SiO2(101) (α-cristobalite, single SiOH: 4.9 nm⁻²), Cl atom (in Cl3HMo; bonded to Mo; accepting 2 H bonds from O; one of 3 alike) of the adsorbed product of the step O-MoCl4* + AlHMe2 → O-MoHCl3* + AlMe2Cl (earlier: MoCl5 binds at O-H and loses Cl as HCl), coverage 0.61 × 10¹⁴ cm⁻²; r2SCAN ΔSCF on r2SCAN+rVV10 geometries (remark: its lab check passed, but had no case like this; the product may have lower forms); EB(Cl 2p3/2) (adsorbate-free surface E_vac = 0, calibrated to one experimental line) 205.17 eV
hydroxylated wz-ZnO(0001) (5.6 μ-OH nm⁻²), Cl atom (in Cl3Hf; bonded to Hf) of the adsorbed product of the step O-H* + HfCl4 → O-HfCl3* + HCl, coverage 0.92 × 10¹⁴ cm⁻²; r2SCAN ΔSCF on r2SCAN+rVV10 geometries (remark: its lab check passed, but had no case like this; the slab has an unscreened polarization field; the slab's own field lowers the top's lines by roughly 0.2 eV against the substrate's; the product may have lower forms); EB(Cl 2p3/2) (adsorbate-free surface E_vac = 0, calibrated to one experimental line) 201.82 eV
bare Ru(0001), Cl atom (bonded to 3 Ru of the surface) of reacted SiMe2Cl2 (split into C2H6ClSi (on Ru) and Cl (on Ru)), coverage 0.99 per nm²; r2SCAN ΔSCF on r2SCAN+rVV10 geometries (remark: its lab check passed, but had no case like this; other products may be lower); Cl 2p3/2 binding energy (referenced to the Fermi level, calibrated to one measured line) 198.89 eV
clean TiN(100) surface, Cl atom (bonded to Ti of the surface; one of 2 alike) of the adsorbed product of the step MoO2Cl* → MoO2* + Cl* (earlier: MoO2Cl2 dissociates at its bond to Cl), coverage 0.86 × 10¹⁴ cm⁻²; RPBE ΔSCF on r2SCAN+rVV10 geometries (remark: its lab check passed, but had no case like this; the product may have lower forms); Cl 2p3/2 binding energy (referenced to the Fermi level, calibrated to one measured line) 197.94 eV
half-monolayer (2×1) phase of O in triply coordinated sites on Mo(110), Cl atom (bonded to 3 Mo of the surface) of reacted Si(nPr)Cl3 (split into C3H7Cl2Si (on O) and Cl (on Mo)), coverage 0.89 × 10¹⁴ cm⁻²; PBEsol ΔSCF on r2SCAN+rVV10 geometries (remark: its lab check passed, but had no case like this; other products may be lower); Cl 2p3/2 binding energy (referenced to the Fermi level, calibrated to one measured line) 199.20 eV
pristine Ir(111), Cl atom (bonded to Si) of intact adsorbed SiCl4, coverage 0.98 × 10¹⁴ cm⁻²; RPBE ΔSCF on r2SCAN+rVV10 geometries (remark: its lab check passed, but had no case like this; at best metastable, as a reacted form is lower; a charge-transfer final state, so the main line may lie higher); Cl 2p3/2 binding energy (referenced to the Fermi level, calibrated to one measured line) 198.79 eV
monoclinic HfO2(-111) hydroxylated to 2.3 bridged and 2.3 terminal OH groups/nm², Cl atom (bonded to Al, and to Hf of the surface) of intact adsorbed AlMe2Cl, coverage 0.76 × 10¹⁴ cm⁻²; r2SCAN ΔSCF on r2SCAN+rVV10 geometries (remark: its lab check passed, but had no case like this); EB(Cl 2p3/2) (adsorbate-free surface E_vac = 0, calibrated to one experimental line) 203.76 eV
OH-terminated amorphous InGaZnO4 (6.9 OH nm⁻²), Cl atom (in AlClHO; bonded to Al) of the adsorbed product of the step O-AlCl2* + H2O → O-AlCl(OH)* + HCl (earlier: AlCl3 monomer binds at O-H and loses Cl as HCl), coverage 0.86 × 10¹⁴ cm⁻²; HSE06 ΔSCF on r2SCAN+rVV10 geometries (remark: its lab check passed, but had no case like this; one small patch, and a learned potential made the glass; the surface is metastable, as it has a lower form; the product may have lower forms); EB(Cl 2p3/2) (adsorbate-free surface E_vac = 0, calibrated to one experimental line) 203.57 eV
β-Si3N4 (0001) surface without adsorbates, Cl atom (bonded to B, and to Si of the surface; one of 3 alike) of intact adsorbed BCl3, coverage 0.67 × 10¹⁴ cm⁻²; r2SCAN ΔSCF on r2SCAN+rVV10 geometries (remark: its lab check passed, but had no case like this; the surface is metastable, as it has a lower form; at best metastable, as a reacted form is lower); EB(Cl 2p3/2) (adsorbate-free surface E_vac = 0, calibrated to one experimental line) 206.71 eV
bare Cu(111), Cl atom (bonded to Si; one of 2 alike) of intact adsorbed SiCl2, coverage 1.14 per nm²; r2SCAN ΔSCF on r2SCAN+rVV10 geometries (remark: its lab check passed, but had no case like this; at best metastable, as a reacted form is lower); Cl 2p3/2 binding energy (referenced to the Fermi level, calibrated to one measured line) 198.85 eV
OH-terminated α-Al2O3(1-102) with terminal and bridging OH densities of 4.1 and 4.1 nm⁻², respectively, Cl atom (in Cl3Hf; bonded to Hf, and to Al of the surface; accepting an H bond from O; one of 2 alike) of the adsorbed product of the step O-H* + HfCl4 → O-HfCl3* + HCl, coverage 0.82 × 10¹⁴ cm⁻²; HSE06 ΔSCF on r2SCAN+rVV10 geometries (remark: its lab check passed, but had no case like this; the product may have lower forms); EB(Cl 2p3/2) (adsorbate-free surface E_vac = 0, calibrated to one experimental line) 204.16 eV
pristine Al(111), Cl atom (bonded to Al of the surface) of the adsorbed product of the step MoO2Cl2 → MoO2Cl* + Cl*, coverage 0.91 × 10¹⁴ cm⁻²; RPBE ΔSCF on r2SCAN+rVV10 geometries (remark: its lab check passed, but had no case like this; not fully relaxed in its magnetic state; the product may have lower forms); Cl 2p3/2 binding energy (referenced to the Fermi level, calibrated to one measured line) 198.21 eV
Cl-terminated Si(100)-(2×1) (one Cl per dimer atom), surface Cl atom (bonded to Al of the adsorbate; 2.5 Å above the adsorbate-free surface's top heavy atom) beside reacted AlMe2(OiPr) (split into C4H10AlClO (with Cl from the slab, with no bond to the surface) and CH3 (on Si)), coverage 0.85 × 10¹⁴ cm⁻²; r2SCAN ΔSCF on r2SCAN+rVV10 geometries (remark: its lab check passed, but had no case like this; other products may be lower); EB(Cl 2p3/2) (adsorbate-free surface E_vac = 0, calibrated to one experimental line) 204.35 eV
pristine Co(0001), Cl atom (bonded to 3 Co of the surface) of reacted ClF3 (split into Cl (on Co) and 3 × F (on Co)), coverage 1.19 × 10¹⁴ cm⁻²; r2SCAN ΔSCF on r2SCAN+rVV10 geometries (remark: its lab check passed, but had no case like this; other products may be lower); Cl 2p3/2 binding energy (referenced to the Fermi level, calibrated to one measured line) 198.53 eV
clean RuAl(110) surface, Cl atom (bonded to Al and 2 Ru of the surface; one of 2 alike) of reacted WCl5 (split into Cl3W (on Al and Ru) and 2 × Cl (on Al and Ru)), coverage 1.00 × 10¹⁴ cm⁻²; PBEsol ΔSCF on r2SCAN+rVV10 geometries (remark: its lab check passed, but had no case like this; other products may be lower); Cl 2p3/2 binding energy (referenced to the Fermi level, calibrated to one measured line) 198.99 eV
pristine Pt(111), Cl atom (in Cl3Hf; bonded to Hf, and to Pt of the surface) of the adsorbed product of the step HfCl4 → HfCl3* + Cl*, coverage 0.94 × 10¹⁴ cm⁻²; PBEsol ΔSCF on r2SCAN+rVV10 geometries (remark: its lab check passed, but had no case like this; the program warned about the relaxation's electronic state; the product may have lower forms); Cl 2p3/2 binding energy (referenced to the Fermi level, calibrated to one measured line) 198.07 eV
pristine monoclinic ZrO2(-111), Cl atom (bonded to Hf, and to Zr of the surface; one of 2 alike) of intact adsorbed HfCl4, coverage 0.75 × 10¹⁴ cm⁻²; r2SCAN ΔSCF on r2SCAN+rVV10 geometries (remark: its lab check passed, but had no case like this; partly dissociated, with a bond stretched by over 18%); EB(Cl 2p3/2) (adsorbate-free surface E_vac = 0, calibrated to one experimental line) 203.55 eV
pristine W(110), Cl atom (bonded to Hf) of intact adsorbed HfCl4, coverage 0.88 × 10¹⁴ cm⁻²; RPBE ΔSCF on r2SCAN+rVV10 geometries (remark: its lab check passed, but had no case like this; a charge-transfer final state, so the main line may lie higher); Cl 2p3/2 binding energy (referenced to the Fermi level, calibrated to one measured line) 198.31 eV
clean AlN(10-10) surface, Cl atom (bonded to Al of the surface) of reacted SiMe3Cl (split into C3H9Si (on Al and N) and Cl (on Al)), coverage 1.08 × 10¹⁴ cm⁻²; r2SCAN ΔSCF on r2SCAN+rVV10 geometries (remark: its lab check passed, but had no case like this; other products may be lower); EB(Cl 2p3/2) (adsorbate-free surface E_vac = 0, calibrated to one experimental line) 203.49 eV